Calculated properties

- double perovskite Ca2GaTaO6, n-type carriers: HSE06 with spin–orbit coupling S at carrier concentration 1e+18 cm⁻³ and T = 900 K -793 μV K⁻¹, S at carrier concentration 1e+19 cm⁻³ and T = 900 K -595 μV K⁻¹, S at carrier concentration 1e+20 cm⁻³ and T = 900 K -397 μV K⁻¹, S at carrier concentration 1e+21 cm⁻³ and T = 900 K -207 μV K⁻¹
- Ba2CaSe3 (P-3m1): r2SCAN+rVV10 and r2SCAN Fröhlich α (electrons) 1.84, conduction-band polaron binding energy 47 meV, e⁻ polaron eff. mass 0.61 m_e, hole Fröhlich coupling constant 2.11, h⁺ polaron binding energy 54 meV, hole polaron effective mass 0.87 m_e
- C12H18BaN8O10 (C2), n-type carriers: r2SCAN with spin–orbit coupling (remark: The electrons are so heavy that they may hop rather than move in bands, which the calculation assumes) S at carrier concentration 1e+18 cm⁻³ and T = 300 K -723 μV K⁻¹, S at carrier concentration 1e+19 cm⁻³ and T = 300 K -524 μV K⁻¹, S at carrier concentration 1e+20 cm⁻³ and T = 300 K -326 μV K⁻¹, S at carrier concentration 1e+21 cm⁻³ and T = 300 K -133 μV K⁻¹
- CrSbTe (P213), for T = 300 K: r2SCAN meta-GGA frequency ω at which the normalized cumulative κL of 100 nm grains reaches 50% 64 cm-1, frequency ω at which the normalized cumulative κL of 100 nm grains reaches 90% 96 cm-1
- Ge2P2S6 (Pc), hole transport: HSE06 with spin–orbit coupling maximum PF/τ at 300 K 11 ×10¹⁰ W/(m K² s), maximum PF/τ at 600 K 21 ×10¹⁰ W/(m K² s), maximum PF/τ at 900 K 23 ×10¹⁰ W/(m K² s)
- iodic anhydride (P21/c): r2SCAN meta-GGA optical dielectric constant 4.63, ionic contribution to the dielectric constant 25.6, refractive index (RI) 2.15, Δn 0.392, below-gap reflectance 0.133, electronic polarisability 14.4 Å³ per formula unit
- Ge3AsP2 (C2/m), hole transport: HSE06 with spin–orbit coupling S at carrier concentration 1e+18 cm⁻³ and T = 300 K 456 μV K⁻¹, S at carrier concentration 1e+19 cm⁻³ and T = 300 K 262 μV K⁻¹, S at carrier concentration 1e+20 cm⁻³ and T = 300 K 98 μV K⁻¹, S at carrier concentration 1e+21 cm⁻³ and T = 300 K 14 μV K⁻¹
- CaRu2SiP (I4mm): r2SCAN meta-GGA Drude plasma energy 4.0 eV, root mean square electron velocity on the Fermi surface 0.42 ×10⁶ m/s, density of states at the Fermi level for both spins 0.56 per eV per atom, dimensionless electron–phonon coupling (EPC) strength λ 0.39, transport electron-phonon coupling constant 0.42, λtr-weighted median phonon energy 22 meV
- CaV4O8 (Cm): r2SCAN+U (remark: without LO-TO splitting) highest phonon wavenumber at q = 0 (without LO–TO splitting) 710 cm-1
- Mg2Cr3VS8 (R-3m), for T = 600 K: r2SCAN meta-GGA cubic anharmonicity of the forces at classical thermal amplitudes as a percentage of the harmonic term 24, 4ph percentage of the scattering rate of heat-carrying modes 9, percentage of lattice thermal conductivity from wave-like tunnelling 12
- IrP2O7 (P-1): r2SCAN meta-GGA ΔEf -1.8 eV per atom
- Nd4Cu2O7 (C2/m): r2SCAN meta-GGA specific heat cv at 298 K 0.334 J/g·K
- Ca3Ga2N4 (C2/m), for T = 600 K: r2SCAN meta-GGA grain-interior phonon thermal conductivity parallel to a at 100 nm grain size 3.0 W m⁻¹ K⁻¹, b-axis lattice thermal conductivity of a single 100 nm grain 4.6 W m⁻¹ K⁻¹, c-axis κph within one 100 nm crystallite 2.9 W m⁻¹ K⁻¹
- InGeO3 (P-31m), for T = 600 K: r2SCAN meta-GGA lattice thermal conductivity κL in the a direction 10 W m⁻¹ K⁻¹, κ_lat (b axis) 10 W m⁻¹ K⁻¹, lattice thermal conductivity along [001] 7.3 W m⁻¹ K⁻¹
- BaLa(BO3)2 (C2/c): r2SCAN meta-GGA root-mean-square displacement of Ba along one axis at 0 K 0.043 Å, root-mean-square displacement of La along one axis at 0 K 0.039 Å, root-mean-square displacement of B along one axis at 0 K 0.058 Å, root-mean-square displacement of O along one axis at 0 K 0.068 Å
- BeSnSb2 (I-42d), hole transport: r2SCAN with spin–orbit coupling (remark: The undoped crystal's own electrons and holes change the coefficient by 10 μV/K or more up to 10¹⁹ per cm³ at 300 K, up to 10¹⁹ at 600 K and up to 10²⁰ at 900 K, and the second set's often at heavier doping and lower temperature too. Those values hang on the gap, and on giving electrons and holes the same relaxation time. r2SCAN usually makes a gap too narrow. HSE06 gives these bands a gap of 0.37 eV) maximum PF/τ at 300 K 4.4 ×10¹⁰ W/(m K² s), maximum PF/τ at 600 K 15 ×10¹⁰ W/(m K² s), maximum PF/τ at 900 K 32 ×10¹⁰ W/(m K² s)
- Ba2InSbO6 (Fm-3m), holes: r2SCAN with spin–orbit coupling S at carrier concentration 1e+18 cm⁻³ and T = 300 K 738 μV K⁻¹, S at carrier concentration 1e+19 cm⁻³ and T = 300 K 539 μV K⁻¹, S at carrier concentration 1e+20 cm⁻³ and T = 300 K 343 μV K⁻¹, S at carrier concentration 1e+21 cm⁻³ and T = 300 K 156 μV K⁻¹
- CoFeGe2O6 (C2/c): r2SCAN+U root-mean-square displacement of cobalt atoms along a at 298 K 0.086 Å, root-mean-square displacement of cobalt atoms along b at 298 K 0.073 Å, r.m.s. amplitude of thermal vibration of Co along the c-axis at T = 298 K 0.072 Å, root-mean-square displacement of iron atoms along a at 298 K 0.078 Å, root-mean-square displacement of iron atoms along b at 298 K 0.072 Å, r.m.s. amplitude of thermal vibration of Fe along the c-axis at T = 298 K 0.072 Å
- BaAgNbS4 (P21/m), hole transport: r2SCAN with spin–orbit coupling S at carrier concentration 1e+18 cm⁻³ and T = 300 K 614 μV K⁻¹, S at carrier concentration 1e+19 cm⁻³ and T = 300 K 416 μV K⁻¹, S at carrier concentration 1e+20 cm⁻³ and T = 300 K 227 μV K⁻¹, S at carrier concentration 1e+21 cm⁻³ and T = 300 K 86 μV K⁻¹
- ZnMnF6 (R-3): HSE06 hybrid DFT optical dielectric constant 2.71, refractive index (RI) 1.65, Δn 0.023, below-gap reflectance 0.060, electronic polarisability 8.12 Å³ per formula unit
- CrPSe2S2 (C2/m): r2SCAN+rVV10 specific heat cv at 298 K 0.430 J/g·K
- YB (Cmcm): r2SCAN+rVV10 root-mean-square displacement of Y along one axis at 0 K 0.039 Å, root-mean-square displacement of B along one axis at 0 K 0.059 Å
- CuGe2P3 (Cc), at 300 K: r2SCAN meta-GGA Λ_median of heat-carrying phonons 300 nm, median group velocity vg of the heat carriers 3.1 km/s, τ_median of heat-conducting phonons 89 ps
- Sr2InRuO6 (P21/c): r2SCAN and HSE06 ν of the strongest IR band 561 cm-1, IR intensity of the most intense mode 1988 km/mol, total IR intensity 11365 km/mol, highest LO frequency of the IR-active modes 739 cm-1
- CaCu2O4 (I41/a): r2SCAN meta-GGA optical dielectric constant 8.08, ionic contribution to the dielectric constant 3.51, refractive index (RI) 2.84, Δn 0.744, below-gap reflectance 0.230, electronic polarisability 12.8 Å³ per formula unit
- Sr2B2S5 (P1): r2SCAN and r2SCAN+rVV10 optical dielectric constant 3.94, ionic contribution to the dielectric constant 3.33, refractive index (RI) 1.98, Δn 0.323, below-gap reflectance 0.109, electronic polarisability 26.3 Å³ per formula unit
- dicesium chromate (Pnma): r2SCAN meta-GGA root-mean-square displacement of Cs along one axis at 0 K 0.049 Å, root-mean-square displacement of Cr along one axis at 0 K 0.046 Å, root-mean-square displacement of O along one axis at 0 K 0.076 Å
- BaCaTi2O6 (Amm2): r2SCAN meta-GGA wavenumber of the most intense Raman band 679 cm-1, area percentage of the strongest Raman peak 11, scattering efficiency of the most intense Raman band 230 ×10⁻⁹ per cm per sr, combined scattering efficiency of all Raman-active modes 2200 ×10⁻⁹ per cm per sr, orientationally averaged clamped-ion permittivity 4.82
- chalcopyrite ZnSiP2 (I-42d), Zn 2p3/2 core level: HSE06 hybrid DFT binding energy relative to the valence band maximum 1018.19 eV
- RuP2O7 (P-1), for T = 300 K: r2SCAN meta-GGA Λ_median of heat-carrying phonons 51 nm, median group velocity vg of the heat carriers 3.5 km/s, τ_median of heat-conducting phonons 13 ps
- CuNi2TeO6 (P1), for T = 600 K: r2SCAN+U frequency ω at which the normalized cumulative κL of 100 nm grains reaches 50% 84 cm-1, frequency ω at which the normalized cumulative κL of 100 nm grains reaches 90% 179 cm-1
- Li3GdSb2 (P-3m1): r2SCAN meta-GGA (remark: may be too low, without LO-TO splitting) maximum phonon frequency 404 cm-1